Computed values

Compound  Symmetry  Functional  Result
Zn8S5Te3  Cm  PET-OMAD-S (machine-learned potential)  shear modulus (Hill average) 28.42 GPa; Young's modulus (Hill average) 74.04 GPa; Poisson's ratio (Hill average) 0.302
ordered SnAs0.8P0.2  I4/mmm  PET-MAD-S 1.6 (machine-learned potential)  shear modulus (Hill average) 36.55 GPa; Young's modulus (Hill average) 93.10 GPa; elastic constant C11 114.6 GPa; elastic constant C12 57.60 GPa; elastic constant C13 33.01 GPa; elastic constant C33 140.4 GPa
PdNi4S8  F-43m  PET-OMat-S (machine-learned potential)  shear modulus (Hill average) 27.48 GPa; Young's modulus (Hill average) 73.93 GPa; elastic constant C11 105.1 GPa; elastic constant C12 66.85 GPa; elastic constant C44 35.02 GPa; Poisson's ratio (Hill average) 0.345
ZnCdHg2S3Se  Pm  PBEsol  shear modulus (Hill average) 18.49 GPa; Young's modulus (Hill average) 50.41 GPa; highest zone-centre vibration of the computed cell 298.7 cm⁻¹; energy of mixing from Cd2Hg2S3Se and Zn2Hg2S3Se in the Pm structure 3.672 meV/atom; Poisson's ratio (Hill average) 0.363; longitudinal speed of sound in a polycrystal 3.659 km/s
FeIr2Ni8  C2/m  MACE-MPA-0 (machine-learned potential)  shear modulus (Hill average) 105.4 GPa; Young's modulus (Hill average) 275.9 GPa; Poisson's ratio (Hill average) 0.309; longitudinal speed of sound in a polycrystal 5.722 km/s; transverse speed of sound in a polycrystal 3.008 km/s; elastic Debye temperature 440.0 K
Sc4GeO8  C2/m  rigid-ion Morse (force field)  shear modulus (Hill average) 57.80 GPa; Young's modulus (Hill average) 151.4 GPa; Poisson's ratio (Hill average) 0.310; longitudinal speed of sound in a polycrystal 7.484 km/s; transverse speed of sound in a polycrystal 3.927 km/s; elastic Debye temperature 556.6 K
Pd5Al2  C2/c  EAM (force field)  shear modulus (Hill average) 38.76 GPa; Young's modulus (Hill average) 106.5 GPa; Poisson's ratio (Hill average) 0.374; longitudinal speed of sound in a polycrystal 4.619 km/s; transverse speed of sound in a polycrystal 2.070 km/s; elastic Debye temperature 279.6 K
Ac4Se2TeSH4  C2/m  PET-OMat-S+D3(BJ) (machine-learned potential)  shear modulus (Hill average) 44.05 GPa; Young's modulus (Hill average) 109.6 GPa; highest zone-centre vibration of the computed cell 1150 cm⁻¹; transverse speed of sound in a polycrystal 2.331 km/s; elastic Debye temperature 279.1 K
Ti5NbC2As2  Amm2  PET-MAD-S 1.6 (machine-learned potential)  shear modulus (Hill average) 99.21 GPa; Young's modulus (Hill average) 244.8 GPa; highest zone-centre vibration of the computed cell 681.3 cm⁻¹; energy of mixing from Nb3CAs and Ti3CAs in the Cmcm structure -2.041 meV/atom; Poisson's ratio (Hill average) 0.234; longitudinal speed of sound in a polycrystal 6.857 km/s
Ca2V2O7  C2/m  HSE06  shear modulus (Hill average) 33.50 GPa; Young's modulus (Hill average) 87.92 GPa; Poisson's ratio (Hill average) 0.312; longitudinal speed of sound in a polycrystal 6.393 km/s; transverse speed of sound in a polycrystal 3.340 km/s; elastic Debye temperature 453.3 K
RuFeIr4  Pmmm  MACE-MPA-0 (machine-learned potential)  shear modulus (Hill average) 197.4 GPa; Young's modulus (Hill average) 498.1 GPa; Poisson's ratio (Hill average) 0.262; longitudinal speed of sound in a polycrystal 5.787 km/s; transverse speed of sound in a polycrystal 3.288 km/s; elastic Debye temperature 451.2 K
Na2SnICl3  Amm2  PET-OMat-S (machine-learned potential)  shear modulus (Hill average) 6.92 GPa; Young's modulus (Hill average) 17.91 GPa; highest zone-centre vibration of the computed cell 177.7 cm⁻¹; energy of mixing from Na2SnI4 and Na2SnCl4 in the Cmmm structure -2.235 meV/atom; Poisson's ratio (Hill average) 0.294; longitudinal speed of sound in a polycrystal 2.765 km/s
Sc3URe8  P3m1  MACE-MPA-0 (machine-learned potential)  shear modulus (Hill average) 56.59 GPa; Young's modulus (Hill average) 157.7 GPa; highest zone-centre vibration of the computed cell 252.4 cm⁻¹; Poisson's ratio (Hill average) 0.394; longitudinal speed of sound in a polycrystal 4.705 km/s; transverse speed of sound in a polycrystal 1.970 km/s
LuH2Br  R-3m  PET-OMAD-S+D3(BJ) (machine-learned potential)  shear modulus (Hill average) 28.11 GPa; Young's modulus (Hill average) 72.20 GPa; elastic constant C11 153.3 GPa; elastic constant C12 68.68 GPa; elastic constant C13 16.87 GPa; elastic constant C33 62.92 GPa
MgCrO3  R-3  MACE-MPA-0 (machine-learned potential)  shear modulus (Hill average) 61.48 GPa; Young's modulus (Hill average) 163.5 GPa; elastic constant C11 266.8 GPa; elastic constant C12 143.9 GPa; elastic constant C13 95.19 GPa; elastic constant C33 249.2 GPa
CsCl-type H4NCl  P-43m  SevenNet-l3i5 (machine-learned potential)  shear modulus (Hill average) 11.20 GPa; Young's modulus (Hill average) 29.41 GPa; elastic constant C11 45.18 GPa; elastic constant C12 16.64 GPa; elastic constant C44 9.52 GPa; Poisson's ratio (Hill average) 0.312